Formula & Symmetry & System & Method & Remark & Result \\
\hline
gas-phase reaction ReCp(CO)2(NCMe) → ReCp(CO)(NCMe) + CO & - & NCMe: acetonitrile & a collision-limit estimate on CCSD(T)//PBE0-D3(BJ) & not checked against measurements; a ground state's spin is unsure & upper bound on log10(k∞/s⁻¹) at 200 °C -11.3; upper bound on log10(k∞/s⁻¹) at 300 °C -6.2; upper bound on log10(k∞/s⁻¹) at 400 °C -2.6 \\
O at the Σ17 (410)[001] symmetric tilt grain boundary in fcc Cu & - & solute concentration per unit boundary area: 1.26 nm⁻² & RPBE & the same calculation in r2SCAN missed its lab check & segregation energy at the most stable site, relative to the most stable site in bulk Cu (negative = bound) -1.10 eV \\
hydroxylated m-ZrO$_2$(-111), bridging OH coverage 4.5 nm⁻² & - & reaction [C4H8O]H* + Hf(NMe2)4 → [C4H8O]Hf(NMe2)3* + HNMe2 (Hf(NMe2)4 = tetrakis(dimethylamido)hafnium) at a full inhibitor layer of butanal (bound by butanal + H* → C4H9O*; 3.0 per nm²), less one molecule per cell,, cell footprint 1.33 nm², gas pressure set to 10 Pa & transition-state theory on ωB97M-V//r2SCAN+rVV10 & not checked against measurements; an unconfirmed saddle; the separated products may be too high; with estimated vibrations & log10 of net reaction events per site per second at 150 °C, disregarding competing reactions -5.5; log10 of net reaction events per site per second at 250 °C, disregarding competing reactions -2.0; log10 of net reaction events per site per second at 350 °C, disregarding competing reactions -1.1 \\
bare, unpassivated (110) RuAl & - & F atom (in C2H6FSi; bonded to Si, and to Ru of the surface) of reacted SiMe3F (split into C2H6FSi (on Ru) and CH3 (on Ru)), coverage = 1.00/nm2 & r2SCAN ΔSCF on r2SCAN+rVV10 geometries & not checked against measurements; other products may be lower & core-level F 1s binding-energy shift (relative to F bonded to Si in gaseous SiMe3F, after adding the adsorbate-free surface's work function) -2.01 eV; initial-state part of the F 1s shift (relative to F bonded to Si in gaseous SiMe3F, after adding the adsorbate-free surface's work function) 1.10 eV; final-state (screening) part of the F 1s shift (relative to F bonded to Si in gaseous SiMe3F, after adding the adsorbate-free surface's work function) -3.11 eV \\
Mo(s) & Im-3m & etch reaction Mo(s) + 2 HCOOH(g) → Mo(HCOO)2(g) + H2(g) & RPBE//r2SCAN+rVV10 & only r2SCAN+rVV10 has a lab check's verdict & ΔE$_{rxn}$ per atom removed (overall reaction) 2.28 eV \\
the reaction TiCp(NH)* + H* → Ti(NH)* + CpH* on N/Ti-terminated TiN(100) & - & - & harmonic transition-state theory on optB88-vdW//rev-vdW-DF2 & the same calculation in rev-vdW-DF2 missed its lab check on barriers; only an estimate, as no saddle converged & log₁₀(k$_1$/s⁻¹), forward step, per site with θ = 1 for each adsorbed reactant, T = 200 °C -11.3; log₁₀(k$_1$/s⁻¹), forward step, per site with θ = 1 for each adsorbed reactant, T = 300 °C -6.9; log₁₀(k$_1$/s⁻¹), forward step, per site with θ = 1 for each adsorbed reactant, T = 400 °C -3.7; log10 of the reverse reaction rate per site in s⁻¹ at unit coverages and 300 °C 11.9 \\
amorphous indium gallium oxide (In:Ga = 1:1 in atomic ratio) with interstitial oxygen & - & at a site where it rests at charge 0 as a peroxide ion, with O bonded to In at 2.17 Å, In at 2.19 Å, and O bonded to Ga at 1.96 Å, Ga at 2.20 Å, In at 2.29 Å, Fermi level at the conduction band minimum, against ½O2 & DD-PBE0 & a learned potential made the glass; not checked against measurements, and a related check on crystals missed; a single hole may be bound too weakly; one site in one model & formation energy of the defect in the -1 charge state 0.22 eV \\
gas-phase dissociative ionization e⁻ + Mo(O)Me → MoMe + O⁺ + 2 e⁻ & - & - & ωB97M-V//ωB97X-D3(BJ) & not checked against measurements & thermochemical onset at 0 K 19.77 eV \\